the gas-phase dissociative electron attachment e⁻ + AlMe(NH2)2 → Al(NH2)2⁻ + CH3
functional: CCSD(T)//ωB97X-D3(BJ)
remark: not checked against measurements
reaction threshold energy from thermochemistry at 0 K: 2.54 eV

the gas-phase dissociative ionization e⁻ + RhF4 → RhF3 + F⁺ + 2 e⁻
functional: CCSD(T)//ωB97X-D3(BJ)
remark: not checked against measurements
reaction threshold energy from thermochemistry at 0 K: 20.01 eV

the gas-phase ion-pair formation e⁻ + Al2Me6 → AlMe3⁺ + AlMe3⁻ + e⁻
functional: B2GP-PLYP-D3(BJ)//ωB97X-D3(BJ)
remark: not checked against measurements
reaction threshold energy from thermochemistry at 0 K: 9.79 eV

gas-phase dissociative electron attachment e⁻ + HfMeCl3 → HfCl3⁻ + CH3
functional: B2GP-PLYP-D3(BJ)//ωB97X-D3(BJ)
remark: not checked against measurements
reaction threshold energy from thermochemistry at 0 K: 2.03 eV

dissociative electron attachment to gas-phase CF3COOH yielding CF3CO2⁻ + H, parent molecule: trifluoroacetic acid
functional: B2GP-PLYP-D3(BJ)//ωB97X-D3(BJ)
remark: not checked against measurements
reaction threshold energy from thermochemistry at 0 K: 0.31 eV

the gas-phase dissociative ionization e⁻ + InMe2I → InMe2 + I⁺ + 2 e⁻
functional: B2GP-PLYP-D3(BJ)//ωB97X-D3(BJ)
remark: not checked against measurements
reaction threshold energy from thermochemistry at 0 K: 13.50 eV

gas-phase dissociative electron attachment e⁻ + Al(vinyl)Cl → AlCl + C2H3⁻
functional: r2SCAN-D4//ωB97X-D3(BJ)
remark: not checked against measurements
reaction threshold energy from thermochemistry at 0 K: 1.45 eV

the gas-phase ion-pair formation e⁻ + MgCl(NMe2) → MgCl⁺ + NMe2⁻ + e⁻
functional: B2GP-PLYP-D3(BJ)//ωB97X-D3(BJ)
remark: not checked against measurements
reaction threshold energy from thermochemistry at 0 K: 10.12 eV